DFT results

We ran r2SCAN+U on Ni2Fe3F10 (space group C2/m) and found that its maximum magnetic moment on an individual atom is 3.51 μB, its spontaneous magnetization is 0.54 T and its energy of the lowest non-ferromagnetic order relative to the ferromagnetic state is -21.8 meV per magnetic atom. We ran DFT-PBE on ordered Ta$_{0.5}$Nb$_{0.5}$Bi (space group P2$_1$/m) and found that its ρ$_{calc}$ is 11.19 g/cm^3, its crystal binding energy relative to isolated atoms is 4.99 eV atom⁻¹ and its N(E$_F$) is 0.96 per eV per atom. When Li2NiAlO4 (space group P2/c) is calculated with r2SCAN+U, the ρ$_{calc}$ is 4.15 g/cm^3 and the formation energy ΔE$_{cp}$ relative to the most competing phases is 4 meV/atom. We ran DFT-r2SCAN on Ta$_2$V$_3$B$_4$ (space group P$\bar{6}$m2) and found that its calculated bandgap is 0.00 eV. We ran r2SCAN+rVV10 on zinc fluoride (ZnF$_2$) (space group Pa$\bar{3}$) and found that its net spin moment is 0.00 μ_B/atom. We ran DFT-HSE06 on NaP$_2$N$_3$F$_2$ (space group R3) and found that its calculated bandgap is 5.87 eV. We ran r2SCANh on Li$_3$TaS$_4$ (space group I$\bar{4}$2m) and found that its calculated smallest valence-to-conduction band separation at the same k-point is 3.05 eV and its ρ$_{calc}$ is 3.30 g/cm^3. When Tl2MnF6 (space group P-3m1) is calculated with r2SCAN+U, the mean atomic volume is 15.6 Å³/atom. When BaFeF4 (space group Cmc21) is calculated with r2SCAN+U, the ρ$_{calc}$ is 4.89 g/cm^3 and the formation energy ΔE$_{cp}$ relative to the most competing phases is -9 meV/atom. Measurements on BaFeF4 (Cmc21) find a density of 4.74 g/cm³. We ran DFT-HSE06 on ScIn2I7 (space group P1) and found that its calculated bandgap is 2.81 eV. We ran DFT-r2SCAN on K$_2$AgCuF$_6$ (space group P4/mmm) and found that its calculated bandgap is 0.00 eV. When skutterudite LaRu$_4$As$_{12}$ is calculated with DFT-r2SCAN, the formation energy is -0.56 eV atom⁻¹.